Computed values

GeSi3 in P-4m2, N on Ge's site, an ordered alloy by r²SCAN => shortest N–Si bond length, q = +1 2.01 Å, nitrogen displacement from the lattice site in the +1 charge state 0.02 Å, shortest N–Si bond length, q = 0 1.84 Å, nitrogen displacement from the lattice site in the 0 charge state 0.62 Å, shortest N–Si bond length, q = -1 1.83 Å, nitrogen displacement from the lattice site in the -1 charge state 0.80 Å
β-molybdenum disilicide in P6222, no. 180, N interstitial (N_i) by HSE06 (remark: this charge state isn't settled) => shortest N–Si bond length, q = -1 1.69 Å, shortest N–Si bond length, q = -3 1.71 Å
diamond cubic silicon, N interstitial (N_i) by r²SCAN => shortest N–Si bond length, q = 0 1.72 Å, shortest N–Si bond length, q = -1 1.67 Å